Computed values

According to r2SCAN+D3(BJ), the Ge$_{Al}$ defect in cubic Laves phase lanthanum dialuminide (Fd$\bar{3}$m) (1 in every 16 substituted) has a substitution energy of -0.24 eV.
According to r2SCAN+D3(BJ), the Se$_{As}$ defect (site 1 of 3) in In$_{6}$NP$_{2}$As$_{3}$ (P1) (1 in every 12 substituted) (remark: doubtful) has a substitution energy of -0.78 eV.
According to LDA, the Se$_{I}$ defect in Mo$_{3}$S$_{3}$I (R$\bar{3}$) (1 in every 4 substituted) has an electronic density of states near the Fermi level (within about 0.4 eV) of 0.600 states/eV per atom.
According to r2SCAN, a neutral Y-on-Ir antisite in SrYIr4 (F-43m) (24-atom cell) has an average outward displacement of the defect's nearest neighbors of 0.079 Å and a largest atomic shift in the host crystal of 0.157 Å.
According to MS1, the MoVP$_{2}$(10$\bar{1}$0) surface (P$\bar{3}$m1) (film thickness 5.4 Å) has a surface energy of 1.70 J/m^2.
At the PET-MAD-S 1.6 (machine-learned potential) level, ordered Mg$_{0.2}$Cd$_{0.4}$Zn$_{0.4}$S (Cm) shows a frequency of the lowest Γ-point optical mode (negative values denote imaginary frequencies) of 49.96 cm⁻¹.
At the r2SCAN+SOC level, Ga substituting for B (site 1 of 3) in hP12-WB2 (P63/mmc) (3.12% Ga) shows an electronic density of states near the Fermi level (within about 0.4 eV) of 0.266 states/eV per atom.
According to r2SCAN, a neutral Sc vacancy in MgScNb2N4 (P2/m) (32-atom cell) has an electronic density of states near the Fermi level (within about 0.4 eV) of 0.305 states/eV per atom.
According to HSE12, the Sb$_{Sn}$ defect in Sn$_{2}$Pd$_{9}$Hf (P4/mmm) (1 in every 4 substituted) has an electronic density of states near the Fermi level (within about 0.4 eV) of 0.188 states/eV per atom.
According to HSE06+D3(BJ), a 2D form of ordered Hf$_{0.75}$Ti$_{0.25}$Bi (Pmmn) (2L) has a calculated band gap E$_{g}$ of 0.00 eV.
At the r2SCAN level, the ordered Sr$_{0.7}$Ca$_{0.3}$(001) surface (P$\bar{1}$) (film thickness 10.2 Å) shows a workfunction of 2.72 eV.
At the HSE06 level, the (100) surface of La2Ni2Zn (Immm) (8.6 Å film) shows a calculated band gap E$_{g}$ of 0.00 eV.
At the LDA level, the GaNiLa(11$\bar{2}$0) surface (P6$_{3}$/mmc) (film thickness 8.5 Å) shows an electronic density of states near the Fermi level (within about 0.2 eV) of 0.878 states/eV per atom.
According to SevenNet-l3i5 (machine-learned potential), Zr$_{4}$C$_{2}$O (C2/m) has a K$_{0}$ of 177 GPa.
According to r2SCAN, the Al$_{3}$Pd(100) surface (Pnma) (film thickness 16.8 Å) has a surface energy of 1.49 J/m^2.
At the PBEsol level, the V$_{Al}^{0}$ defect in AlFe$_{3}$N$_{4}$ (R3m) (32 atoms per supercell, pure elements as reference) shows a formation energy E$_{f}$ of 5.90 eV.
At the r2SCAN level, the V$_{Si}^{0}$ defect (next to 3 Ge and 1 Si) in Sn$_{3}$Ge$_{5}$Si$_{4}$ (Cm) (supercell size: 36 atoms) shows an average outward displacement of the defect's nearest neighbors of -0.544 Å and a largest atomic shift in the host crystal of 2.270 Å.
At the rVV10 level, WSnS2Te2 (Cm) shows an electronic density of states near the Fermi level (within about 0.2 eV) of 0.433 states/eV per atom, a VRH shear modulus G of 7.40 GPa, an E$_{Hill}$ of 20.25 GPa and a Poisson's ratio (Voigt–Reuss–Hill average) of 0.369.
According to r2SCAN+rVV10, the ZrTiCrN$_{3}$(110) surface (I4mm) (film thickness 6.5 Å) has a magnetization M of 0.50 μB/atom.
At the r2SCAN level, the Br$_{Cl}$ defect (next to 5 Ag and 1 Na) in Ag$_{2}$NaCl$_{3}$ (I4/mmm) (1 in every 15 substituted) shows a lattice constant a of 3.943 Å, a lattice parameter c of 16.78 Å, an average distance from the impurity site to the 6 nearest atoms of 2.856 Å and a volumetric strain based on volume per atom of 1.053 %.
At the r2SCAN+D3(BJ) level, the GaIn$_{2}$As$_{3}$(100) surface (Cmc2$_{1}$) (film thickness 4.1 Å) shows an ionisation energy of 5.57 eV.
According to HSE06, La3Co2Si2N3 (I4/mmm) (remark: doubtful: it includes the strain energy of another functional's geometry) has a ΔE$_{f}$ of -1.07 eV/atom.
According to LDA, the Al$_{2}$PtSr(11$\bar{2}$0) surface (R$\bar{3}$m) (film thickness 10.8 Å) (remark: doubtful) has an electronic density of states near the Fermi level (within about 0.2 eV) of 0.662 states/eV per atom.
At the MACE-MPA-0 (machine-learned potential) level, the (010) surface of W2CoNi (C2/m) (6.9 Å film) shows a surface energy of 2.60 J/m^2.
At the r2SCAN level, the Zn$_{2}$SnCdTe$_{4}$(100) surface (C2/m) (film thickness 13.7 Å) shows a surface energy of 0.21 J/m^2.
According to HISS, the ScLiK$_{2}$Cl$_{6}$(100) surface (I4/m) (film thickness 3.4 Å) has a CBM depth below vacuum of 3.48 eV.
According to PBEsol, AgNiZr$_{4}$ (P4/mcc) has a cell volume per atom of 19.2 Å³ per atom.
At the HSE06 level, NiFeSr$_{2}$O$_{6}$ (Fm$\bar{3}$m) shows an electronic density of states near the Fermi level (within about 0.4 eV) of 0.136 states/eV per atom and a largest on-site spin moment of 3.322 μB.
At the PBEsol level, MnGa (R-3m) shows an electronic density of states near the Fermi level (within about 0.4 eV) of 0.915 states/eV per atom, a spin polarisation in the vicinity of the Fermi level of 23.12 % and a largest on-site spin moment of 1.986 μB.
According to PBEsol, the Ti$_{In}$ defect in In$_{2}$GeSiO$_{7}$ (Cm) (1 in every 6 substituted) (remark: doubtful) has a net spin magnetic moment per cell of 0.333 μB and a largest on-site spin moment of 0.241 μB.
According to r2SCAN, the Na$_{Al}$ defect in chalcopyrite silver thioaluminate (doped with 10% sodium) has a lattice constant a of 5.709 Å, a lattice parameter c of 10.60 Å, an average distance from the impurity site to the 4 nearest atoms of 2.612 Å and a volumetric strain based on volume per atom of 1.714 %.
At the HISS level, the (10-10) surface of SrSiV2O8 (P-3) (9.2 Å film) shows a calculated band gap E$_{g}$ of 5.44 eV.